V2NiSi (P42/mmc)
functional: DFT (r2SCAN)
density: 6.48 g/cm³
cohesive energy: 5.11 eV/atom
states at Fermi level: 0.709 per eV per atom

SnBrF (Pna21, #33)
functional: DFT (r2SCAN)
electronic permittivity by r2SCAN: 4.02